Calculated properties

formula & space group & system & method & remark & result \\
\hline
alpha-quartz SiO2 & P3221 & Re on Si's site, charge 0, spin 1/2, about C2 symmetry, nucleus: O with 2 Si at 1.61 Å, 3.89 Å from the atom with the most spin, mean of 2 alike & HSE06 & - & ¹⁷O hyperfine coupling (A$_{xx}$ + A$_{yy}$ + A$_{zz}$)/3 -0.43 MHz; ¹⁷O anisotropic HFCC A$_{aniso}$ (A∥ = A$_{iso}$ + 2A_aniso) -0.28 MHz; ¹⁷O quadrupolar coupling constant C$_{Q}$ -5.49 MHz; quadrupole asymmetry parameter 0.23; spin-up minus spin-down electron count in the atom's Voronoi cell 0.001 electrons; PAW-sphere p spin population of the atom 0.001 electrons \\
zircon (O$_{4}$SiZr) & - & phosphorus-phosphorus pair (P$_\text{Si}$–P$_\text{Si}$), charge +1, spin 1/2, about Cs symmetry, nucleus: O with 1 Si at 1.61 Å and 2 Zr at 2.19 to 2.21 Å, 2.21 Å from the atom with the most spin, mean of 2 alike & HSE06 & this charge is never the stable one & ¹⁷O hyperfine coupling (A$_{xx}$ + A$_{yy}$ + A$_{zz}$)/3 5.87 MHz; ¹⁷O anisotropic HFCC A$_{aniso}$ (A∥ = A$_{iso}$ + 2A_aniso) -2.08 MHz; spin-up minus spin-down electron count in the atom's Voronoi cell 0.042 electrons; net s-electron spin within the atom's projector augmented-wave sphere -0.001 electrons; PAW-sphere p spin population of the atom 0.003 electrons \\
monoclinic O$_{2}$Zr & - & substitutional nickel on the zirconium site, charge 0, spin 1, about C1 symmetry, nucleus: O with 1 Ni at 2.18 Å and 2 Zr at 2.25 to 2.28 Å, 2.18 Å from the atom with the most spin & r2SCAN on HSE06 geometries & a lower, rearranged state exists; in a test radical the isotropic part was over 25% off the all-electron value & ¹⁷O hyperfine coupling (A$_{xx}$ + A$_{yy}$ + A$_{zz}$)/3 -74.0 MHz; ¹⁷O anisotropic HFCC A$_{aniso}$ (A∥ = A$_{iso}$ + 2A_aniso) -59.1 MHz \\
α-Al2O3 & R-3c & Pd on Al's site, charge 0, spin 1/2, about C1 symmetry, nucleus: O with 3 Al at 1.87 to 2.02 Å and 1 Pd at 2.01 Å, 2.01 Å from the atom with the most spin, mean of 3 alike & PBEsol on HSE06 geometries & - & ¹⁷O hyperfine coupling (A$_{xx}$ + A$_{yy}$ + A$_{zz}$)/3 -16.6 MHz; ¹⁷O anisotropic HFCC A$_{aniso}$ (A∥ = A$_{iso}$ + 2A_aniso) -4.83 MHz; ¹⁷O quadrupolar coupling constant C$_{Q}$ -4.27 MHz; spin-up minus spin-down electron count in the atom's Voronoi cell 0.025 electrons \\
rutile O$_{2}$Ti & - & substitutional ruthenium on the titanium site, charge +1, spin 3/2, about D2h symmetry, nucleus: O with 3 Ti at 1.95 to 1.96 Å, 4.09 Å from the atom with the most spin, mean of 8 alike & DD-PBE0 on HSE06 geometries & - & ¹⁷O hyperfine coupling (A$_{xx}$ + A$_{yy}$ + A$_{zz}$)/3 -0.15 MHz; ¹⁷O anisotropic HFCC A$_{aniso}$ (A∥ = A$_{iso}$ + 2A_aniso) -0.27 MHz; ¹⁷O quadrupolar coupling constant C$_{Q}$ 1.42 MHz; spin-up minus spin-down electron count in the atom's Voronoi cell 0.003 electrons \\
ferroelectric orthorhombic HfO$_{2}$ & - & lanthanum-silicon pair (La$_\text{Hf}$–Si$_\text{Hf}$), charge 0, spin 1/2, about C1 symmetry, nucleus: O with 1 Si at 1.70 Å, 1 Hf at 2.23 Å and 1 La at 2.59 Å, 2.09 Å from the atom with the most spin & r2SCAN on HSE06 geometries & a lower, rearranged state exists; the electron may be partly the host's own; in a test radical the isotropic part was over 25% off the all-electron value & ¹⁷O hyperfine coupling (A$_{xx}$ + A$_{yy}$ + A$_{zz}$)/3 -91.2 MHz; ¹⁷O anisotropic HFCC A$_{aniso}$ (A∥ = A$_{iso}$ + 2A_aniso) -51.8 MHz \\
monoclinic Ga$_{2}$O$_{3}$ & - & substitutional technetium on the gallium site, charge +3, spin 1/2, on the Ga site with 4 O at a mean 1.84 Å, about Cs symmetry, nucleus: O with 1 Tc at 1.76 Å and 2 Ga at 1.97 to 2.23 Å, 1.76 Å from the atom with the most spin, mean of 2 alike & PBEsol on HSE06 geometries & - & ¹⁷O hyperfine coupling (A$_{xx}$ + A$_{yy}$ + A$_{zz}$)/3 -0.53 MHz; ¹⁷O anisotropic HFCC A$_{aniso}$ (A∥ = A$_{iso}$ + 2A_aniso) -13.6 MHz; ¹⁷O quadrupolar coupling constant C$_{Q}$ -3.05 MHz; spin-up minus spin-down electron count in the atom's Voronoi cell 0.076 electrons \\
hafnon (HfO$_{4}$Si) & - & substitutional titanium on the hafnium site, charge +1, spin 1/2, about C1 symmetry, nucleus: O with 1 Si at 1.65 Å, 1 Ti at 2.08 Å and 1 Hf at 2.32 Å, 2.63 Å from the atom with the most spin & r2SCAN on HSE06 geometries & in a test radical the isotropic part was over 25% off the all-electron value & ¹⁷O hyperfine coupling (A$_{xx}$ + A$_{yy}$ + A$_{zz}$)/3 -8.83 MHz; ¹⁷O anisotropic HFCC A$_{aniso}$ (A∥ = A$_{iso}$ + 2A_aniso) -4.76 MHz \\
HfZrO4 & Pc & Au on Hf's site, polar orthorhombic phase, Hf and Zr in alternate (001) planes, charge 0, spin 1/2, about C1 symmetry, nucleus: O with 1 Au at 2.04 Å, 2 Zr at 2.20 to 2.31 Å and 1 Hf at 2.29 Å, 2.85 Å from the atom with the most spin & PBEsol on HSE06 geometries & - & ¹⁷O hyperfine coupling (A$_{xx}$ + A$_{yy}$ + A$_{zz}$)/3 -6.14 MHz; ¹⁷O anisotropic HFCC A$_{aniso}$ (A∥ = A$_{iso}$ + 2A_aniso) -4.33 MHz; ¹⁷O quadrupolar coupling constant C$_{Q}$ -6.67 MHz; spin-up minus spin-down electron count in the atom's Voronoi cell 0.025 electrons \\
rutile O$_{2}$Sn & P4$_{2}$/mnm & substitutional technetium on the tin site, charge +2, spin 1/2, about D2h symmetry, nucleus: O with 1 Tc at 1.93 Å and 2 Sn at 2.14 to 2.17 Å, 1.93 Å from the atom with the most spin, mean of 4 alike & r2SCAN on HSE06 geometries & in a test radical the isotropic part was over 25% off the all-electron value & ¹⁷O hyperfine coupling (A$_{xx}$ + A$_{yy}$ + A$_{zz}$)/3 -3.75 MHz; ¹⁷O anisotropic HFCC A$_{aniso}$ (A∥ = A$_{iso}$ + 2A_aniso) -6.26 MHz \\
rutile GeO$_{2}$ & P4$_{2}$/mnm & substitutional mercury on the germanium site, charge 0, spin 1, about D2h symmetry, nucleus: O with 3 Ge at 1.87 to 1.89 Å, 4.37 Å from the atom with the most spin, mean of 2 alike & DD-PBE0 on HSE06 geometries & - & ¹⁷O hyperfine coupling (A$_{xx}$ + A$_{yy}$ + A$_{zz}$)/3 -6.29 MHz; ¹⁷O anisotropic HFCC A$_{aniso}$ (A∥ = A$_{iso}$ + 2A_aniso) -2.54 MHz; ¹⁷O quadrupolar coupling constant C$_{Q}$ 7.98 MHz; spin-up minus spin-down electron count in the atom's Voronoi cell 0.027 electrons \\
antiferrodistortive O$_{3}$SrTi & - & sodium-sodium pair (Na$_\text{Sr}$–Na$_\text{Sr}$), charge -1, spin 1/2, about C1 symmetry, nucleus: O with 2 Ti at 2.07 Å and 2 Sr at 2.75 to 2.79 Å, with the most spin & HSE06 & this charge is never the stable one; some of the distortion may be the host's own & ¹⁷O hyperfine coupling (A$_{xx}$ + A$_{yy}$ + A$_{zz}$)/3 -41.9 MHz; ¹⁷O anisotropic HFCC A$_{aniso}$ (A∥ = A$_{iso}$ + 2A_aniso) -112 MHz; ¹⁷O quadrupolar coupling constant C$_{Q}$ -13.3 MHz; quadrupole asymmetry parameter 0.25; spin-up minus spin-down electron count in the atom's Voronoi cell 0.754 electrons; net s-electron spin within the atom's projector augmented-wave sphere 0.011 electrons \\
periclase (MgO) & - & substitutional zirconium on the magnesium site, charge 0, spin 1, about D4h symmetry, nucleus: O with 5 Mg at 2.02 to 2.14 Å and 1 Zr at 2.21 Å, 2.21 Å from the atom with the most spin, mean of 4 alike & r2SCAN on HSE06 geometries & in a test radical the isotropic part was over 25% off the all-electron value & ¹⁷O hyperfine coupling (A$_{xx}$ + A$_{yy}$ + A$_{zz}$)/3 -2.84 MHz; ¹⁷O anisotropic HFCC A$_{aniso}$ (A∥ = A$_{iso}$ + 2A_aniso) -3.35 MHz \\
cubic O$_{3}$Y$_{2}$ & - & substitutional titanium on the yttrium site, charge +2, spin 1/2, on the Y site with 6 O at a mean 2.28 Å, about C1 symmetry, nucleus: O with 4 Y at 2.21 to 2.38 Å, 2.75 Å from the atom with the most spin & r2SCAN on HSE06 geometries & in a test radical the isotropic part was over 25% off the all-electron value & ¹⁷O hyperfine coupling (A$_{xx}$ + A$_{yy}$ + A$_{zz}$)/3 -20.1 MHz; ¹⁷O anisotropic HFCC A$_{aniso}$ (A∥ = A$_{iso}$ + 2A_aniso) -18.4 MHz \\